Computed values

Task: estimate the HSE result for a neutral Ru vacancy (V_Ru) in CaRu2P2 (I4/mmm) (25-atom cell, from the pure elements) (remark: doubtful: it includes the strain energy of another functional's geometry).
Answer: defect formation enthalpy ΔH_f 2.37 eV

Q: What does r²SCAN give for a neutral Cu interstitial defect (Cu_i) in TiPt4Se8Te2 (P3m1) (45-atom cell, from the pure elements) (remark: doubtful: it includes the strain energy of another functional's geometry)?
A: The defect formation enthalpy ΔH_f is 0.54 eV.

Q: What does HSE give for a neutral Mo vacancy in RbLaMo2O8 (P4/nnc) (24-atom cell, from the pure elements)?
A: The defect formation enthalpy ΔH_f is 11.48 eV.

Task: estimate the PET-OMat-S (machine-learned potential) result for neutral antisite Ga on the Mn sublattice (Ga_Mn) in MnPd3Ga2 (P4/mmm) (24-atom cell, from the pure elements) (remark: doubtful: it relaxed to a cell whose proportions differ from the given one's by over 8%).
Answer: defect formation enthalpy ΔH_f -0.66 eV

Q: What does r²SCAN give for a neutral Mg vacancy (V_Mg) (site 2 of 2) in Mg2Sc3GaO8 (Cm) (28-atom cell, from the pure elements)?
A: The defect formation enthalpy ΔH_f is 9.42 eV.

Q: What does rev-vdW-DF2 give for a neutral Nb vacancy (site 3 of 4) in Nb4MoS10 (R3m) (45-atom cell, from the pure elements) (remark: doubtful: it includes the strain energy of another functional's geometry)?
A: The defect formation enthalpy ΔH_f is 5.56 eV.

Task: estimate the HSE result for a neutral Te vacancy (site 1 of 5) in CdHg5SeTe5 (P1) (24-atom cell, from the pure elements) (remark: doubtful: it includes the strain energy of another functional's geometry).
Answer: defect formation enthalpy ΔH_f 1.41 eV

Q: What does PET-OMAD-S (machine-learned potential) give for a neutral S vacancy (site 4 of 10) in NbTi2Mo2S10 (Cm) (30-atom cell, from the pure elements) (remark: doubtful: it includes the strain energy of another functional's geometry)?
A: The defect formation enthalpy ΔH_f is 2.48 eV.

Q: What does GGA-PBEsol give for neutral antisite Ni on the Al sublattice (Ni_Al) (14-fold site) in MgNi4Al8 (C2/m) (26-atom cell, from the pure elements)?
A: The defect formation enthalpy ΔH_f is 0.09 eV.

Task: estimate the GGA-PBEsol result for a neutral H interstitial defect (H_i) in Si6Ge5Sn (P-4m2) (24-atom cell, from the pure elements).
Answer: defect formation enthalpy ΔH_f 1.22 eV

Q: What does PET-OMAD-S (machine-learned potential) give for a neutral P vacancy (V_P) (site 2 of 3) in ordered GaP0.875As0.125 (Fmm2) (32-atom cell, from the pure elements)?
A: The defect formation enthalpy ΔH_f is 2.98 eV.

Task: estimate the HSE result for a neutral Pd vacancy (V_Pd) in PdNi3GeSi3 (Pm) (32-atom cell, from the pure elements) (remark: doubtful: it includes the strain energy of another functional's geometry).
Answer: defect formation enthalpy ΔH_f 2.34 eV

Q: What does PET-MAD-S 1.6 (machine-learned potential) give for a neutral Se vacancy (V_Se) (site 1 of 6) in TaSn3S2Se6 (P3m1) (48-atom cell, from the pure elements) (remark: doubtful: it includes the strain energy of another functional's geometry)?
A: The defect formation enthalpy ΔH_f is 2.09 eV.

Task: estimate the HSE result for a neutral Ge vacancy (V_Ge) in PdPtGe (P63mc) (36-atom cell, from the pure elements) (remark: doubtful: it includes the strain energy of another functional's geometry).
Answer: defect formation enthalpy ΔH_f 2.82 eV

Q: What does GGA-PBEsol give for a neutral Ti vacancy (V_Ti) in TiNbC (R-3m) (24-atom cell, from the pure elements)?
A: The defect formation enthalpy ΔH_f is 4.54 eV.

Task: estimate the GGA-PBEsol result for a neutral Al vacancy (V_Al) (site 3 of 5) in ordered Ga0.125Al0.875N (Amm2) (48-atom cell, from the pure elements) (remark: doubtful).
Answer: defect formation enthalpy ΔH_f 7.96 eV